Computed values

With DD-r2SCAN, we obtain for an O(i) center in rock-salt MgO (total magnetic moment 1 μB for q = +1 and 0 μB for q = 0) a transition level ε(0/+) measured from the VBM of 1.49 eV and a transition level ε(0/+) measured down from the CBM of 7.13 eV.

With HSE, we obtain for In-site Sn in free-standing InSe single layer (remark: a charge is only barely stable; such values missed their lab check) a transition level ε(−/0) measured from the VBM of 2.14 eV, a transition level ε(−/0) measured down from the CBM of 0.13 eV and a CTL (0/-1) w.r.t. vacuum of -4.30 eV.

Calculations on a single interstitial Ge atom in a-Ta2O5 (ensemble mean over amorphous models, lowest-energy site in each) with r2SCAN+rVV10 on r2SCAN geometries (remark: not checked against measurements; a learned potential made the glass) yield a transition level ε(0/2+) measured from the VBM of 3.24 eV.

Calculations on an interstitial Co atom in a-SiO2 with an OH:Si ratio of 1:6 (ensemble mean over amorphous models, lowest-energy site in each) with HSE06 on r2SCAN geometries (remark: not checked against measurements; the glass is a bond-switching model; charge or spin leaves the guest in some cells; an electronic state is unsure; inside a band) yield a transition level ε(2+/3+) measured from the VBM of -1.05 eV.